Calculated properties

At the PET-OMAD-S (machine-learned potential) level, MoRu3Al2 [P4/mmm, no. 123] shows a K_0 of 230 GPa.
According to PET-MAD-S 1.6 (machine-learned potential), Li2GeSSe2 [Imm2] (remark: doubtful: the cell is unstable against strain in DFT) has a K_0 of 34 GPa.